First-principles data

At the r2SCAN level, PtRh$_{3}$P$_{2}$ [P$\bar{4}$m2] shows a total magnetic moment per atom of 0.00 Bohr magnetons per atom.

At the r2SCAN level, CuCa$_{2}$H$_{6}$ [I4/mmm] shows a total magnetic moment per atom of 0.00 Bohr magnetons per atom.